Calculated properties

Task: estimate the r²SCAN+rVV10 result for Ag2In2Te3Se in C2, monoclinic.
Answer: mass-specific isochoric heat capacity at 298 K 0.214 J/(g K)

Task: estimate the r²SCAN+rVV10 result for Ba2OTe in P4/nmm.
Answer: mass-specific isochoric heat capacity at 298 K 0.227 J/(g K)

Task: estimate the r²SCAN+rVV10 result for NaScCl4 in Pbcn, orthorhombic.
Answer: mass-specific isochoric heat capacity at 298 K 0.665 J/(g K)

Q: What does r²SCAN+rVV10 give for K6IBr5 in C2/m, monoclinic?
A: The mass-specific isochoric heat capacity at 298 K is 0.386 J/(g K).